Task: estimate the N12 result for a neutral missing francium atom (V_Fr) in Fr2AsCl5 in I4mm (32 atoms per supercell) (remark: doubtful: the moment doesn't fit the electron count, so bands are partly filled on this k-mesh).
Answer: net spin moment of the cell 0.810 μB and largest spin moment on one atom 0.067 μB

Q: What does r²SCAN+SOC give for the (101) surface of Ti2Te in I4/mmm (13.0 Å film)?
A: The density of states within about 0.2 eV of the Fermi level is 1.188 states/eV per atom.

Task: estimate the HSE result for Ta2V in P4/mmm.
Answer: bulk modulus 200 GPa

Task: estimate the vdW-DF3-opt2 result for a (10-10) slab of Sr3AuIn3Ge2 in P-62m (film 19.6 angstroms in thickness) (remark: doubtful: it includes the strain energy of another functional's geometry).
Answer: surface energy 0.8 J/m2

Q: What does LDA give for ScTiNi4Al2 in P4/mmm?
A: The density of states within about 0.4 eV of the Fermi level is 0.680 states/eV per atom.

Q: What does MS-PBEl give for a (11-20) slab of InAuCuBi in P3m1 (film 8.7 angstroms in thickness)?
A: The calculated band gap is 0.0 eV.

Q: What does r²SCAN give for Y2ScGa3O9 in P6_3 (remark: doubtful)?
A: The hole mass (harmonic mean over directions) is 2.917 m_e.

Task: estimate the vdW-DF-C09 result for the (110) surface of ScPt5Zn4 in P4/mmm (8.2 Å film).
Answer: work function 4.3 eV

Q: What does HISS give for SnGeSi2O8 in P-4?
A: The calculated widest gap near the Fermi level is 6.800 eV and the calculated gap between filled and empty levels is 6.800 eV.

Q: What does GGA-PBEsol give for a (0001) slab of Fe3Si (triiron silicide) in P6_3/mmc (film 8.1 angstroms in thickness)?
A: The magnetic moment is 1.4 μB/atom.

Task: estimate the r²SCAN result for a (110) slab of Ta2Mo in I4/mmm (film 4.5 angstroms in thickness).
Answer: mean distance to the nearest neighbour 2.602 Å, distance between the film's outermost nuclei 2.157 Å and shortest distance between two atoms 2.602 Å

Task: estimate the PET-MAD-S 1.6 (machine-learned potential) result for iodine on the selenium site (I_Se) (site 2 of 3) in beta-gallium(III) selenide in Cc (sublattice concentration 1/30).
Answer: substitution energy 0.7 eV

Task: estimate the r²SCAN result for a neutral missing copper atom (V_Cu) (site 1 of 3) in Au3Cu5 in Cmmm (32 atoms per supercell).
Answer: mean outward shift of the defect site's first shell of neighbours -0.002 Å and largest shift of a host atom 0.059 Å

Task: estimate the HISS result for ZrTe3 in P21/m.
Answer: density of states within about 0.4 eV of the Fermi level 0.190 states/eV per atom

Task: estimate the LDA result for a (101) slab of Ag3Cu7 in P4/mmm (film 8.4 angstroms in thickness).
Answer: work function 4.7 eV

Task: estimate the r²SCAN+rVV10 result for Ag2MoBr6 in R-3.
Answer: density of states within about 0.2 eV of the Fermi level 0.547 states/eV per atom, spin polarisation near the Fermi level 96.74 % and largest spin moment on one atom 1.954 μB

Q: What does HSE give for S substituting for O (next to 2 Si) in K2NiF4-type Ca2SiO4 in I4/mmm (1 in 20)?
A: The lattice constant c is 11.58 Å, the mean distance from the doped site to its 2 nearest neighbours is 2.169 Å and the change in volume per atom is 6.154 %.

Q: What does r²SCAN give for Si substituting for Al in V3W2Al in P4/mmm (1 in 4) (remark: doubtful: the average over energy may be far from the value at the Fermi level itself, and can even change the other way)?
A: The density of states within about 0.4 eV of the Fermi level is 0.743 states/eV per atom.

Task: estimate the LDA result for MgCu4P2 in C2/m.
Answer: density of states within about 0.4 eV of the Fermi level 0.145 states/eV per atom

Task: estimate the TASK result for a (010) slab of Mg3Ga2Al in Ibam (film 14.2 angstroms in thickness) (remark: doubtful).
Answer: density of states within about 0.2 eV of the Fermi level 0.213 states/eV per atom

Task: estimate the HSEsol result for the (10-11) surface of In2Te3 in R-3c (9.2 Å film).
Answer: calculated smallest direct gap 1.123 eV
Experimentally, bulk In2Te3 (F-43m) has a smallest direct gap of 1.14 eV (298 K).

Q: What does HSE give for the (110) surface of RbAlS2 in Ama2 (10.5 Å film)?
A: The electron affinity is 2.5 eV.

Task: estimate the HSE result for neutral antisite aluminum on the copper sublattice (Al_Cu) (site 1 of 2) in MgCu6Al in P-6m2 (24-atom supercell, elemental reference states) (remark: doubtful: it includes the strain energy of another functional's geometry).
Answer: formation energy 0.1 eV

Q: What does HSE give for a (110) slab of TaMo10 in C2/m (film 4.1 angstroms in thickness)?
A: The work function is 4.0 eV.

Q: What does PET-MAD-S 1.6 (machine-learned potential) give for a neutral H interstitial in ZrV4Ru5 in P4/mmm (40-atom cell, from the pure elements)?
A: The formation energy is -0.3 eV.

Task: estimate the rVV10 result for VP2S6 in R3.
Answer: formation energy -0.5 eV/atom

Task: estimate the HSE result for In2AlPAs2 in Pm.
Answer: calculated band gap 1.1 eV

Q: What does PET-MAD-S 1.6 (machine-learned potential) give for a (100) slab of CaSc2Pd2 in P4/mbm (film 3.9 angstroms in thickness)?
A: The surface energy is 1.2 J/m2.

Q: What does r²SCAN give for a (10-10) slab of BaAu2Sn in R-3m (film 8.2 angstroms in thickness)?
A: The surface energy is 0.6 J/m2.

Task: estimate the MACE-MPA-0 (machine-learned potential) result for SnSeO5 in C2/c.
Answer: elastic Debye temperature 327.0 K

Task: estimate the HSEsol result for the (10-10) surface of Zr3RhCo2Ga3 in P-62m (6.0 Å film).
Answer: density of states within about 0.2 eV of the Fermi level 0.817 states/eV per atom

Q: What does HSE give for a (010) slab of Y2Se3 (yttrium(III) selenide) in C2/c (film 12.0 angstroms in thickness)?
A: The calculated band gap is 2.8 eV.